{"formula": "NH3* on rutile TiO2(110) chlorinated with 2.6 on-top and 2.6 bridging Cl per nm²", "case": "coverage 0.87 per nm², intact", "xc": "RPA+rSE@PBEsol//r2SCAN+rVV10", "remark": "not checked against measurements; depends on the slab's thickness", "adsorption energy (negative if bound) [eV]": -1.65}
{"formula": "B-niobium pentoxide", "sg": "#15", "case": "H-for-O substitution (H_{O}), on the 8f site with 2 Nb neighbours at a mean 1.94 Å, with the pure elements as reservoirs", "xc": "r2SCAN with HSE06 band edges", "remark": "not checked against measurements", "formation energy with Fermi level in mid gap [eV]": 2.90, "most stable charge with Fermi level in mid gap [e]": 1}
{"formula": "bare W(110) surface", "case": "reaction Ta(NtBu)(NMe2)3 → Ta(NtBu)(NMe2)2* + NMe2* (Ta(NtBu)(NMe2)3 = (tert-butylimido)tris(dimethylamido)tantalum), 1.13 nm² cell", "xc": "r2SCAN+rVV10", "Ta-N distance at the transition state (a bond that the reaction breaks) [Å]": 3.12, "lower bound on the transition state's imaginary frequency [cm-1]": 48}
{"formula": "interstitial O in amorphous In-Ga-Zn oxide (In:Ga:Zn = 1:3:6)", "case": "at a site where it rests at charge 0 as a peroxide ion, with O bonded to Zn at 1.97 Å, In at 2.19 Å, and O bonded to Ga at 1.86 Å, Zn at 2.13 Å, Zn at 2.23 Å", "xc": "DD-PBE0", "remark": "a learned potential made the glass; not checked against measurements, and a related check on crystals missed; a single hole may be bound too weakly; one site in one model; a lower form of another sort isn't counted", "effective correlation energy U [eV]": -1.09}
{"formula": "polar dissociation of an isolated CHBr molecule to CH⁺ and Br⁻ by electron impact", "xc": "r2SCAN-D4//ωB97X-D3(BJ)", "remark": "not checked against measurements; a ground state's spin is unsure", "thermochemical threshold energy at 0 K [eV]": 11.29}
{"formula": "Hf-doped wurtzite AlN with Hf on 6.25% of cation sites and charge-compensating vacancies on 2.08% of cation sites", "case": "(0001) film at -1% biaxial strain, one quasi-random Al44Hf3N48 cell, single domain", "xc": "r²SCAN", "remark": "not checked against measurements", "elastic constant C11 [GPa]": 385, "elastic constant C12 [GPa]": 150, "elastic constant C13 [GPa]": 110, "elastic constant C33 [GPa]": 357, "elastic constant C44 [GPa]": 107}
{"formula": "Al6/MoS2 monolayer, freestanding, with 1 in 16 top S atoms vacant", "case": "unreacted with the surface", "xc": "HSE06+D3(BJ)//r2SCAN+rVV10", "remark": "the same calculation in r2SCAN+rVV10 missed its lab check; the flat form isn't level", "energy of the heaped or upright form less the flat-lying form [eV]": -0.16}
{"formula": "CuAu-I ordered In0.5Ga0.5As", "sg": "#115", "case": "Sb-for-Ga substitution (Sb_{Ga}), In and Ga in alternate (001) planes (the real alloy is mostly random), charge +2, atom: Ga with 4 As at 2.46 to 2.53 Å, 4.2 Å from the defect", "xc": "r²SCAN", "Bader charge of Ga (ground state) [e]": 0.68, "change in the Bader charge of Ga (from the perfect crystal) [e]": 0.00}
{"formula": "antipolar orthorhombic (Pbca) HfO2 with Sc on 6.25% of the cation sites and F on 3.12% of the anion sites", "case": "stress-free, one quasi-random Hf30Sc2O62F2 cell", "xc": "LDA", "remark": "not checked against measurements", "shortest edge of the pseudocubic cell [Å]": 4.948, "middle edge of the pseudocubic cell [Å]": 5.006, "longest edge of the pseudocubic cell [Å]": 5.173}
{"formula": "gaseous Ti(NH2)2(NMe2)", "case": "name: diamido(dimethylamido)titanium", "xc": "ωB97M-V//ωB97X-D3(BJ)", "Ti 3d share of the orbital emptied by vertical ionization [%]": 78, "Ti 4s share of the orbital emptied by vertical ionization [%]": 16, "root-mean-square radius of the orbital emptied by vertical ionization [Å]": 1.2}
{"formula": "bare MgO(100) surface", "case": "surface O atom (bonded to 4 Mg, and to Zr of the adsorbate; 0.6 Å above the adsorbate-free surface's top heavy atom) beside intact adsorbed ZrCp(NMe2)3, coverage 0.71 per nm²", "xc": "r2SCAN on r2SCAN+rVV10 geometries", "remark": "a bond of the surface opens", "Bader charge of O (ground state) [e]": -1.58, "Bader charge of O (with the core hole, counting its charge) [e]": -0.94}
{"formula": "AlN", "sg": "P63mc", "case": "slip by 1/3[2-1-10] on (0001), in the shuffle set", "xc": "LDA on r2SCAN geometries", "remark": "not checked against measurements", "unstable stacking fault energy (relaxed only along the normal) [mJ/m²]": 2684}
{"formula": "H loss from CH4* to give CH3* and H* on the Si-terminated (10-11) facet of hexagonal-phase MoSi2", "xc": "r2SCAN+rVV10//rev-vdW-DF2", "remark": "the same calculation in rev-vdW-DF2 missed its lab check", "activation barrier from the adsorbed reactant [eV]": 1.47, "energy of the transition state relative to the gas-phase reactant [eV]": 1.31}
{"formula": "the reaction AlH(N(CH3)2)* → AlH* + N(CH3)2* on Al/Ir-terminated IrAl(110)", "xc": "RPBE//rev-vdW-DF2", "remark": "a bond is so stretched that an adsorbate may be little more than its pieces; the barrier may be far too high, as the path may not begin at the reactant's lowest pose", "activation barrier from the adsorbed reactant [eV]": 1.67}
{"formula": "gaseous CuCp(SMe2)", "case": "name: (cyclopentadienyl)(dimethyl sulfide)copper", "xc": "ωB97M-V//ωB97X-D3(BJ)", "change in the cation's energy on relaxing from the neutral's geometry [eV]": -0.13}
{"formula": "(2×2)-O_fcc/Ir(111) at θ_O = 0.25", "case": "Cl atom (bonded to Cl) of intact adsorbed Cl2, coverage 0.98 per nm²", "xc": "PBEsol ΔSCF on r2SCAN+rVV10 geometries", "remark": "at best metastable, as a reacted form is lower", "core-level Cl 2p3/2 binding energy (from the Fermi level, calibrated to one measured line) [eV]": 196.19}
{"formula": "the reaction AlH(CH2CHCH2)* → AlH* + CH2CHCH2* on Al/Ni-terminated NiAl(110)", "xc": "optB88-vdW//rev-vdW-DF2", "remark": "the same calculation in rev-vdW-DF2 missed its lab check", "activation barrier from the adsorbed reactant [eV]": 0.72}
{"formula": "interstitial molecular N2 in amorphous gallium zinc oxide (Ga:Zn = 2:1)", "case": "at a site beside a void where it rests at charge 0 as an N2 molecule, with N bonded to no metal, and N bonded to Zn at 2.50 Å, Fermi level at the conduction band minimum, against N2 gas", "xc": "DD-PBE0", "remark": "a learned potential made the glass; not checked against measurements; without dispersion; one site in one model", "formation energy (charge 0) [eV]": 1.04}
{"formula": "amorphous Si3N4 with areal densities of 4.3 × 10¹⁴ NH2/cm² and 4.3 × 10¹⁴ NH/cm²", "case": "surface N atom (bonded to H and Si, and to C of the adsorbate; 0.4 Å below the adsorbate-free surface's top heavy atom) beside reacted butanal (inserted into a surface Si-N bond), coverage 0.86 per nm²", "xc": "r2SCAN+rVV10", "remark": "one small patch, and a learned potential made the glass; the surface is metastable, as it has a lower form; other products may be lower", "bond length N-H [Å]": 1.01, "bond length N-Si [Å]": 1.73, "bond length N-C (to the adsorbate) [Å]": 1.43}
{"formula": "cleavage of the Al-O bond in Al(OH)2(H2O)-OSi(OH)3 (a model cluster for Al silicate) by aqueous NH3", "case": "3 further explicit waters, etchant at 1 mol/L, a path on which the metal first binds the new group", "xc": "ωB97M-V/C-PCM//B3LYP-D4", "remark": "this method missed its lab check; includes the metal's uptake of water; the metal may hold too few waters; forms with a further bridge, which can be much lower, were left out", "Gibbs energy of the product complex relative to the separated reactants (25 °C) [kJ/mol]": 0.4}
{"formula": "gaseous GaHMeCl", "case": "name: chlorohydrido(methyl)gallium", "xc": "ωB97M-V//ωB97X-D3(BJ)", "Ga 4p share of the extra electron's orbital in the relaxed anion [%]": 52, "Ga 4s share of the extra electron's orbital in the relaxed anion [%]": 19, "H 1s share of the extra electron's orbital in the relaxed anion [%]": 8, "Cl 3p share of the extra electron's orbital in the relaxed anion [%]": 7, "C 2p share of the extra electron's orbital in the relaxed anion [%]": 5, "share of the extra electron's orbital in the relaxed anion that lies outside the free atoms' occupied shells [%]": 8}
{"formula": "gas-phase abstraction Ir(acac)(CO)2 + CH3 → Ir(CH3C(O)CHC(CH2)O)(CO)2 + CH4", "case": "acac: acetylacetonate", "xc": "transition-state theory with Eckart tunneling on ωB97M-V//ωB97X-D3(BJ)", "remark": "not checked against measurements", "log10 of the reaction probability per collision (100 °C, high-pressure limit)": -8.6, "log10 of the reaction probability per collision (200 °C, high-pressure limit)": -7.8, "log10 of the reaction probability per collision (300 °C, high-pressure limit)": -7.1, "log10 of the reaction probability per collision (400 °C, high-pressure limit)": -6.6}
{"formula": "P21/c-phase ZrO2 with 3.12% of cation sites Y, 3.12% of cation sites Sc and 1.56% of O sites vacant to compensate charge", "case": "stress-free, one quasi-random Zr30YScO63 cell", "xc": "r²SCAN", "remark": "not checked against measurements", "energy relative to the polar Pca21 phase [meV per formula unit]": -46.3}
{"formula": "wurtzite GaN", "sg": "P63mc", "case": "Ni on Ga's site, net spin 3 μB at charge 0 and 2 μB at charge -1", "xc": "HSE06", "remark": "such energies were too low in their lab check", "vertical emission energy if radiative (electron capture at charge 0) [eV]": 1.00, "vertical photoionization energy (electron release from charge -1) [eV]": 2.09, "vertical emission energy if radiative (hole capture at charge -1) [eV]": 1.12, "vertical photoionization energy (hole release from charge 0) [eV]": 2.21}